{"compound": "La-Zn-Cu compound La₂Zn₂Cu", "space_group": "C2/m, monoclinic", "method": "HSE06", "DOS within ~0.2 eV of E_F [states/eV per atom]": 0.595}
{"compound": "Co-Cu compound CoCu₅", "space_group": "C2/m, monoclinic", "system": "in the CoNi₅ lattice", "method": "LDA", "DOS within ~0.2 eV of E_F [states/eV per atom]": 0.829, "spin polarization P close to the Fermi level [%]": -50.49, "largest atomic spin magnetic moment [Bohr magnetons]": 0.815}
{"compound": "Rh₂Pd₂SbAs", "space_group": "P4mm, tetragonal", "system": "uniaxial strain ∥ [110]: +1%", "method": "HSE06", "DOS within ~0.2 eV of E_F [states/eV per atom]": 0.124}
{"compound": "cobalt gallium germanide Co₂GaGe", "space_group": "Fm3̄m, cubic", "system": "uniaxial strain ∥ [111]: +2.25%", "method": "GGA-PBEsol", "DOS within ~0.2 eV of E_F [states/eV per atom]": 0.412, "⟨v_F⟩ [10⁵ m/s]": 4.567, "spin polarization P close to the Fermi level [%]": 26.89, "largest atomic spin magnetic moment [Bohr magnetons]": 0.617, "magnetocrystalline anisotropy energy (MAE, easy axis positive) [meV per atom]": -0.006, "magnetocrystalline anisotropy constant K (K > 0 for an easy axis) [MJ/m³]": -0.086}
{"compound": "TaPt2Al3", "space_group": "P4/mmm", "method": "GGA-PBEsol", "DOS within ~0.2 eV of E_F [states/eV per atom]": 0.400}
{"compound": "Pt2NiAgGa4", "space_group": "Pm", "method": "HSE12s", "DOS within ~0.2 eV of E_F [states/eV per atom]": 0.229}
{"compound": "Ta-Mn-Ga compound TaMn₂Ga", "space_group": "P4/mmm, tetragonal", "system": "under biaxial strain of +3.6% in the (001) plane, other dimensions fixed", "method": "GGA-PBEsol", "DOS within ~0.2 eV of E_F [states/eV per atom]": 0.721, "⟨v_F⟩ [10⁵ m/s]": 2.250, "spin polarization P close to the Fermi level [%]": -68.61, "largest atomic spin magnetic moment [Bohr magnetons]": 1.335, "magnetocrystalline anisotropy energy (MAE, easy axis positive) [meV per atom]": 0.336, "magnetocrystalline anisotropy constant K (K > 0 for an easy axis) [MJ/m³]": 3.838}
{"compound": "Ba-Au compound BaAu", "space_group": "Pnma, orthorhombic", "method": "r²SCAN", "DOS within ~0.2 eV of E_F [states/eV per atom]": 0.632}
{"compound": "HfZrSeTe₅", "space_group": "Pm, monoclinic", "method": "optPBE-vdW", "DOS within ~0.2 eV of E_F [states/eV per atom]": 0.302}
{"compound": "titanium niobium tin arsenide TiNbSn₂As₂", "space_group": "P4mm, tetragonal", "method": "HSE06", "DOS within ~0.2 eV of E_F [states/eV per atom]": 0.203}
{"compound": "calcium gold antimonide CaAuSb", "space_group": "P6₃mc, hexagonal", "system": "biaxially strained by +1.6% in the (101̄0) plane", "method": "WC", "DOS within ~0.2 eV of E_F [states/eV per atom]": 0.046, "strain energy E_s [meV per atom]": 3.619, "mean in-plane stress (negative in compression) [GPa]": 1.474}
{"compound": "Ti-Co-Cu compound Ti₂CoCu", "space_group": "P4/mmm, tetragonal", "method": "r2SCAN+rVV10", "remark": "doubtful", "DOS within ~0.2 eV of E_F [states/eV per atom]": 0.627, "⟨v_F⟩ [10⁵ m/s]": 3.269, "largest atomic spin magnetic moment [Bohr magnetons]": 1.511}
{"compound": "Ge4Se5S", "space_group": "C2/m", "method": "HSE06", "DOS within ~0.2 eV of E_F [states/eV per atom]": 0.229}
{"compound": "Fe-Co-Pt-Ni compound Fe₂CoPt₃Ni₂", "space_group": "R3m, rhombohedral", "method": "r²SCAN", "DOS within ~0.2 eV of E_F [states/eV per atom]": 0.921, "spin polarization P close to the Fermi level [%]": -63.16, "largest atomic spin magnetic moment [Bohr magnetons]": 3.146}
{"compound": "Nb-Co-In compound Nb₂Co₂In", "space_group": "P4/mbm, tetragonal", "system": "uniaxial strain ∥ [100]: +1.5%", "method": "GAM", "DOS within ~0.2 eV of E_F [states/eV per atom]": 0.805, "strain energy E_s [meV per atom]": 1.872, "tension-positive uniaxial stress [GPa]": 2.838}
{"compound": "mercury gallium selenide HgGaSe₂", "space_group": "I4/mcm, tetragonal", "system": "pressure: 6 GPa", "method": "SCAN", "DOS within ~0.2 eV of E_F [states/eV per atom]": 0.404}
{"compound": "Hf-Mn-Ag compound Hf₃Mn₂Ag", "space_group": "P4/mmm, tetragonal", "method": "vdW-DF2", "DOS within ~0.2 eV of E_F [states/eV per atom]": 0.694}
{"compound": "Co-Ni-Ga compound CoNi₂Ga", "space_group": "P4/mmm, tetragonal", "method": "optB88-vdW+SOC", "DOS within ~0.2 eV of E_F [states/eV per atom]": 1.105, "largest atomic spin magnetic moment [Bohr magnetons]": 1.139, "maximum absolute site-resolved orbital moment m_orb [Bohr magnetons]": 0.084}
{"compound": "Ti2TaV3C4", "space_group": "P-3m1", "system": "at 4 GPa", "method": "GGA-PBEsol", "DOS within ~0.2 eV of E_F [states/eV per atom]": 0.535, "spin polarization P close to the Fermi level [%]": 4.44, "largest atomic spin magnetic moment [Bohr magnetons]": 0.484}
{"compound": "La-Pd-Sn compound LaPdSn₂", "space_group": "P4/nmm, tetragonal", "method": "GGA-PBEsol", "DOS within ~0.2 eV of E_F [states/eV per atom]": 0.670}
{"compound": "Pd-Bi compound Pd₃Bi", "space_group": "I4/mmm, tetragonal", "method": "HSE06", "DOS within ~0.2 eV of E_F [states/eV per atom]": 0.325, "⟨v_F⟩ [10⁵ m/s]": 7.089}
{"compound": "platinum germanide Pt₃Ge", "space_group": "I4/mcm, tetragonal", "method": "r²SCAN", "remark": "doubtful: the average over energy may be far from the value at the Fermi level itself, and can even change the other way", "DOS within ~0.2 eV of E_F [states/eV per atom]": 0.239}
{"compound": "Mn-Ni compound MnNi₃", "space_group": "I4/mmm, tetragonal", "method": "GGA-PBEsol", "DOS within ~0.2 eV of E_F [states/eV per atom]": 1.344, "spin polarization P close to the Fermi level [%]": 11.87, "largest atomic spin magnetic moment [Bohr magnetons]": 2.946, "expt.": "MnNi3 (Pm-3m): ordered moment 3.15 μB (for Mn, atomically ordered alloy, approximate value)"}
{"compound": "MnRu", "space_group": "Imma", "system": "on the lattice of VRu", "method": "BEEF-vdW", "DOS within ~0.2 eV of E_F [states/eV per atom]": 1.054, "⟨v_F⟩ [10⁵ m/s]": 2.985, "spin polarization P close to the Fermi level [%]": 32.03, "largest atomic spin magnetic moment [Bohr magnetons]": 3.083}